DFT results

Calculations on B replacing Si at the NiSi2(111)/TiN(111) coincidence interface (Si-terminated NiSi2, N-terminated TiN) (0.88 nm² of interface per solute atom, surface cell ratio 7:12, relative rotation 10.9°, residual TiN strain -2.8% / -2.8%) with RPBE (remark: the same calculation in r2SCAN missed its lab check; an idealized interface, with no sites tried inside the TiN; the conductor would break within itself first; the fracture surfaces are metastable) yield a free-surface minus interface segregation energy per solute atom (Rice-Wang, negative = embrittling), with the solute on the TiN fracture surface of -1.16 eV. Calculations on Cl at the coincidence interface of Ru(0001) with Ti(0001) (one solute atom per 1.01 nm², matched at 16:13 surface cells, rotated by 13.9°, Ti strained by 2.2% and 2.2%) with RPBE (remark: the same calculation in r2SCAN missed its lab check; an idealized interface, with no sites tried inside the Ti; a lower structure may exist; a lower, rearranged form isn't counted; the conductor would break within itself first) yield a ΔW_sep per solute atom (Rice-Wang), solute on the Ti fracture surface, negative for embrittlement of -5.65 eV. With PBEsol, we obtain for Hf at the Cu(111)/3C-SiC(111) coincidence interface with Si-terminated SiC (0.72 nm² of interface per solute atom, surface cell ratio 13:9, relative rotation 13.9°, residual SiC strain -1.4% / -1.4%) (remark: the same calculation in r2SCAN missed its lab check; an idealized interface, with no sites tried inside the SiC; the conductor would break within itself first; includes a transfer of charge that parted faces wouldn't have) a free-surface minus interface segregation energy per solute atom (Rice-Wang, negative = embrittling), with the solute on the SiC fracture surface of 0.68 eV. With RPBE, we obtain for Mo at the coherent interface of Ir(111) with Ru(0001) (one solute atom per 0.77 nm², matched at 1:1 surface cells, rotated by 0°, Ru strained by 0.5% and 0.5%) (remark: the same calculation in r2SCAN missed its lab check; an idealized interface, with no sites tried inside the Ru; the conductor would break within itself first) a ΔW_sep per solute atom (Rice-Wang), solute on the Ir fracture surface, negative for embrittlement of -0.45 eV. Calculations on tin atom replacing ruthenium at the Σ3 [1-10](111) symmetric tilt grain boundary in RuAl of CsCl type (A = 0.62 nm² per solute) with PBEsol (remark: not checked against measurements; a lower, rearranged form isn't counted; may depend strongly on the coverage; the fracture surfaces are metastable) yield a Rice-Wang ΔW_sep per solute, most favorable free-surface site on either side of the fracture (< 0 embrittling) of -3.66 eV. Calculations on Si-terminated CoSi2(111)/Ru(0001) coincidence interface with W on the Co site (area per solute 0.86 nm², surface cell ratio 7:13, relative rotation 5.2°, residual Ru strain 2% / 2%) with RPBE (remark: the same calculation in r2SCAN missed its lab check; an idealized interface, with no sites tried inside the Ru; the conductor would break within itself first) yield a free-surface minus interface segregation energy per solute atom (Rice-Wang, negative = embrittling), with the solute on the CoSi2 fracture surface of 1.24 eV. Calculations on Bi-segregated Cu(111)/Ti(0001) coincidence interface (area per solute 0.66 nm², surface cell ratio 4:3, relative rotation 30°, residual Ti strain -0.6% / -0.6%) with PBEsol (remark: the same calculation in r2SCAN missed its lab check; an idealized interface, with no sites tried inside the Ti; the conductor would break within itself first) yield a ΔW_sep per solute atom (Rice-Wang), solute on the Cu fracture surface, negative for embrittlement of -2.14 eV. Calculations on Zr at the Σ9 (221)[1-10] symmetric tilt grain boundary in fcc Rh (one solute atom per 0.87 nm²) with RPBE (remark: only its sign in r2SCAN was checked against measurements) yield a Rice-Wang change in work of separation per solute atom, solute left in its as-cleaved position (negative if embrittling) of 0.09 eV. Calculations on W substituting for Ru at the coincidence interface of RuAl(110) with Si-terminated 3C-SiC(111) (1.64 nm² of interface per solute atom, surface cell ratio 13:20, relative rotation 16.1°, residual SiC strain 0.8% / -1.3%) with PBEsol (remark: the same calculation in r2SCAN missed its lab check; an idealized interface, with no sites tried inside the SiC) yield a free-surface minus interface segregation energy per solute atom (Rice-Wang, negative = embrittling), with the solute on the RuAl fracture surface of -0.69 eV. Calculations on Mn substituting for Mo at the coincidence interface of tetragonal MoSi2(110) with Ti-terminated TiN(111) (one solute atom per 0.71 nm², matched at 4:9 surface cells, rotated by 0.1°, TiN strained by 0.9% and 0.6%) with RPBE (remark: the same calculation in r2SCAN missed its lab check; an idealized interface, with no sites tried inside the TiN; the conductor would break within itself first) yield a free-surface minus interface segregation energy per solute atom (Rice-Wang, negative = embrittling), with the solute on the TiN fracture surface of 1.81 eV. Calculations on Zn segregant at the N-terminated Rh(111)/TiN(111) coincidence interface (1.00 nm² of interface per solute atom, surface cell ratio 16:13, relative rotation 13.9°, residual TiN strain -0.4% / -0.4%) with r²SCAN (remark: this method missed its lab check; an idealized interface, with no sites tried inside the TiN; the host has moments that may be an artifact) yield a ΔW_sep per solute atom (Rice-Wang), solute on the Rh fracture surface, negative for embrittlement of -0.21 eV and a ΔW_sep (solute on the Rh fracture surface) of -0.03 J m-2. With r²SCAN, we obtain for an atom of copper replacing aluminum at the coincidence interface joining the (111) face of Al3Sc to the (0001) face of ruthenium (area per solute 0.87 nm², surface cell ratio 3:13, relative rotation 16.1°, residual Ru strain 2.7% / 2.7%) (remark: this method missed its lab check; an idealized interface, with no sites tried inside the Ru; the conductor would break within itself first) a free-surface minus interface segregation energy per solute atom (Rice-Wang, negative = embrittling), with the solute on the Al3Sc fracture surface of 0.34 eV and a change in work of separation per unit area, solute on the Al3Sc fracture surface of 0.06 J m-2. Calculations on Mg at the Σ11 (113)[1-10] symmetric tilt grain boundary in bcc Mo (A = 0.99 nm² per solute) with RPBE (remark: only its sign in r2SCAN was checked against measurements) yield a Rice-Wang change in work of separation per solute atom, solute left in its as-cleaved position (negative if embrittling) of -0.45 eV. With r²SCAN+rVV10, we obtain for C substituting for Si at the coincidence interface of Pnma NiSi(010) with two sheets of graphene (solute density one per 1.13 nm², 4:21 coincidence cell, 12.6° rotation, graphene strained by 2.4% and 1%) (remark: the same calculation in r2SCAN missed its lab check; an idealized interface, with no sites tried inside the graphene; a lower, rearranged form isn't counted) a free-surface minus interface segregation energy per solute atom (Rice-Wang, negative = embrittling), with the solute on the NiSi fracture surface of -0.04 eV and a change in work of separation per unit area, solute on the NiSi fracture surface of -0.01 J m-2. Calculations on interstitial N at the coincidence interface of B20 CoSi(001) with two sheets of graphene (one solute atom per 0.77 nm², matched at 4:15 surface cells, rotated by 15°, graphene strained by 0.8% and -3%) with RPBE+D4 (remark: the same calculation in r2SCAN missed its lab check; an idealized interface, with no sites tried inside the graphene; the interface was relaxed in a higher electronic state; the host has moments that may be an artifact) yield a free-surface minus interface segregation energy per solute atom (Rice-Wang, negative = embrittling), with the solute on the CoSi fracture surface of -0.06 eV. With RPBE, we obtain for argon at the coincidence boundary joining the (110) planes of molybdenum and body-centred cubic tantalum (area per solute 0.63 nm², surface cell ratio 9:8, relative rotation 19.5°, residual Ta strain 1.1% / 1.1%) (remark: the same calculation in r2SCAN missed its lab check; an idealized interface, with no sites tried inside the Ta; an atom of the conductor has entered the other material) a ΔW_sep per solute atom (Rice-Wang), solute on the Mo fracture surface, negative for embrittlement of -8.30 eV.